Simulation summary

We ran r²SCAN+D3(BJ) on PtNO2F6 in Cmmm (at 8 GPa) and found that its longest distance from O to its first shell of neighbours is 1.129 Å and its change in volume is -14.63 %.

We ran r2SCAN meta-GGA on Cl3IO8Rb4 in Imm2 (+1% uniaxial strain parallel to [010]) and found that its longest distance from O to its first shell of neighbours is 1.869 Å and its mean transverse strain is -0.216 %.

We ran r²SCAN+D3(BJ) on C16H11ClO in P1 (+0.75% uniaxial strain along [010]) and found that its longest distance from O to its first shell of neighbours is 1.226 Å and its mean transverse strain is -0.384 %.

We ran HSE06+D3 on CO2 in Pbcn (P = 1.5 GPa) and found that its longest distance from O to its first shell of neighbours is 1.161 Å and its change in volume is -13.25 %.

We ran HSE06 hybrid DFT on Ca3OSi in Pnma ((010) biaxial strain, ε = -0.5%) and found that its longest distance from O to its first shell of neighbours is 2.372 Å and its strain normal to the (010) plane is 0.230 %.

When UCu2P2O10 in C2/m (+3% biaxial strain in the (010) plane) is calculated with DFT (PBEsol), the longest distance from O to its first shell of neighbours is 1.812 Å and the strain normal to the (010) plane is -2.254 %.

We ran HSE06 hybrid DFT on BiO2SeY in Cmcm ((100) biaxial strain, ε = +1.2%) and found that its longest distance from O to its first shell of neighbours is 2.275 Å and its strain normal to the (100) plane is -0.617 %.

When O8Ti3V in Immm ((100) biaxial strain, ε = +1.5%) is calculated with r2SCAN meta-GGA, the longest distance from O to its first shell of neighbours is 1.998 Å and the strain normal to the (100) plane is -1.064 %.

We ran DFT (PBEsol) on TeSe3O in P1 (at 2 GPa) and found that its longest distance from O to its first shell of neighbours is 2.091 Å and its change in volume is -7.796 %.

We ran r2SCAN meta-GGA on Ba4BiNiO8 in Cmmm and found that its longest distance from O to its first shell of neighbours is 2.153 Å.

When Hf2O6PbSr in Imm2 ((100) biaxial strain, ε = -1.5%) is calculated with HSE06 hybrid DFT, the longest distance from O to its first shell of neighbours is 2.078 Å and the strain normal to the (100) plane is 1.038 %.

We ran HSE06+D3 on C4H12F4O2Se2Sn2 in P-1 (-1.2% uniaxial strain along [100]) and found that its longest distance from O to its first shell of neighbours is 1.712 Å and its mean transverse strain is 0.261 %.

When C18H10Cl2O2S2 in P-1 (at 2 GPa) is calculated with r²SCAN+D3(BJ), the longest distance from O to its first shell of neighbours is 1.225 Å and the change in volume is -9.823 %.

When IrMoO5 in Amm2 is calculated with r2SCAN meta-GGA, the longest distance from O to its first shell of neighbours is 2.064 Å.

We ran HSE06+D3 on CdFO2Sb in P21/m (+1% uniaxial strain parallel to [010]) and found that its longest distance from O to its first shell of neighbours is 2.140 Å and its mean transverse strain is -0.528 %.

We ran r2SCAN meta-GGA on MgO8Zn7 in Cm ((100) biaxial strain, ε = +1.6%) and found that its longest distance from O to its first shell of neighbours is 1.998 Å and its strain normal to the (100) plane is -1.909 %.

We ran HSE06+D3 on C6H10N2O4 in Ibam and found that its longest distance from O to its first shell of neighbours is 1.264 Å.

When C2H12N12O4 in C2/c (P = 2 GPa) is calculated with HSE06+D3, the longest distance from O to its first shell of neighbours is 1.005 Å and the change in volume is -6.130 %.

We ran r2SCAN meta-GGA on AgCu3Nb4O12 in P1 and found that its longest distance from O to its first shell of neighbours is 2.253 Å.

We ran r2SCAN meta-GGA on V4O9 in Pnma (+1% uniaxial strain along [010]) and found that its longest distance from O to its first shell of neighbours is 2.004 Å and its mean transverse strain is -0.504 %.

When BrCd2Cl3O4Pb4 in P1 ((010) biaxial strain, ε = +1.5%) is calculated with r²SCAN+rVV10, the longest distance from O to its first shell of neighbours is 2.360 Å and the strain normal to the (010) plane is -1.309 %.

When O8S2Sn in C2/m (P = 2 GPa) is calculated with r²SCAN+rVV10, the longest distance from O to its first shell of neighbours is 1.523 Å and the change in volume is -6.731 %.

We ran r2SCAN meta-GGA on LaO4W in C2/c ((010) biaxial strain, ε = -1%) and found that its longest distance from O to its first shell of neighbours is 2.212 Å and its strain normal to the (010) plane is 1.126 %.

We ran r2SCAN meta-GGA on Mo2NbO8V in P2/m ((100) biaxial strain, ε = +1%) and found that its longest distance from O to its first shell of neighbours is 2.048 Å and its strain normal to the (100) plane is -1.177 %.